First-principles data

According to r2SCAN, Cs2HfBr5I in I4mm (+2% biaxial strain in the (110) plane) has a theoretical smallest direct gap of 3.147 eV.

According to r2SCAN, triclinic TeSe3O in P1 has a hole mass (harmonic mean over directions) of 0.773 m_e.

At the HSE06 level, orthorhombic ordered InP0.25As0.75 in Amm2 shows a theoretical smallest direct gap of 0.350 eV.

At the PET-MAD-S 1.6 (machine-learned potential) level, cubic BeZn3Se4 in P-43m (-3% uniaxial strain along [001]) shows an energy relative to the unstrained cell of 3.412 meV/atom and a uniaxial stress, positive in tension of -1.704 GPa.

According to r²SCAN+rVV10, orthorhombic Sc2Cu4SiGeC2 in Amm2 has a volume of 13.2 Å³/atom.

At the PBEsol level, trigonal In3Ga3P5As in P3m1 (remark: doubtful) shows a mean electronic relative permittivity of 12.30 and a long-wavelength refractive index (mean over directions) of 3.508.

At the r2SCAN level, orthorhombic Hf3NbO8 in Cmmm (-2% uniaxial strain along [001]) shows a volume of 10.6 Å³/atom.

According to HSEsol, In3NAsSb in Cm (Cm order with 56% unlike pairs) has a theoretical band gap of 0.00 eV.

According to PBEsol, orthorhombic CoAlSn in Pnma has a volume of 16.2 Å³/atom.

According to HSE06, rhombohedral MgAlGaHfO6 in R3 has an electron effective mass of 0.40 m_e.

At the MACE-MPA-0 (machine-learned potential) level, LuHfNO2 in Imma shows a lowest optical phonon at the zone centre (negative if imaginary) of -186.2 cm⁻¹.

At the vdW-DF-C09 level, B1 rubidium fluoride (+1% uniaxial strain along [001]) (remark: doubtful) shows a hole mass (harmonic mean over directions) of 2.658 m_e.